| compound | space group | method | theoretical energy band gap [eV] |
|---|---|---|---|
| potassium hexachlorohafnate(IV) | I4/m | hybrid DFT (HSE06) | 5.54 |